Calculated properties

Compound  Space group  System  Theory  Result
Ti2ZnCoO6  P1  -  PBE+U  unit-cell parameter a 5.105 Å; b 5.120 Å; c lattice constant 5.531 Å
Fe3Co  P4/mmm  -1.5% (001) biaxial strain  DFT (PBEsol)  unit-cell parameter a 2.754 Å; c lattice constant 5.724 Å; ρ 8.659 g/cm³; mean NN distance 2.415 Å; shortest Co–neighbor distance in the first coordination shell 2.412 Å; longest Co bond length in the first coordination shell 2.412 Å
VMo2WSe8  P-6m2  -  PBE+D3(BJ)  unit-cell parameter a 3.280 Å; c lattice constant 25.22 Å; ρ 7.479 g/cm³; mean NN distance 2.516 Å; shortest Mo–neighbor distance in the first coordination shell 2.526 Å; longest Mo bond length in the first coordination shell 2.526 Å
Sn2GeSi5  Cm  -  DFT (PBEsol)  unit-cell parameter a 8.075 Å; b 8.135 Å; c lattice constant 5.743 Å; ρ 3.966 g/cm³; mean NN distance 2.442 Å; lattice angle β of the conventional cell 90.19 degrees
Mo2Ru2CP3  P3m1  +1.5% biaxial strain in the (0001) plane  r2SCAN meta-GGA  unit-cell parameter a 3.266 Å; c lattice constant 11.65 Å; ρ 7.703 g/cm³; mean NN distance 2.345 Å; shortest Ru–neighbor distance in the first coordination shell 2.312 Å; longest Ru bond length in the first coordination shell 2.385 Å
SnSi4Ge5  I-4  uniaxial [001] strain of +1%  r2SCAN meta-GGA  unit-cell parameter a 8.906 Å; c lattice constant 5.712 Å; ρ 4.356 g/cm³; mean NN distance 2.426 Å; shortest Si–neighbor distance in the first coordination shell 2.402 Å; longest Si bond length in the first coordination shell 2.425 Å
AlGa3P2As2  Pmm2  -  DFT (PBE)  unit-cell parameter a 3.976 Å; b 3.976 Å; c lattice constant 11.24 Å; ρ 4.185 g/cm³; mean NN distance 2.419 Å
Cr4Y2Ca6O15  C2  -  PBE+U  unit-cell parameter a 15.90 Å; b 5.630 Å; c lattice constant 8.245 Å; lattice angle β of the conventional cell 90.00 degrees